{"formula": "Rb2AgVS4", "sg": "Fddd, No. 70", "xc": "r2SCAN+rVV10", "mean phonon frequency (Rb) [cm-1]": 71, "mean phonon frequency (Ag) [cm-1]": 86, "mean phonon frequency (V) [cm-1]": 311, "mean phonon frequency (S) [cm-1]": 229}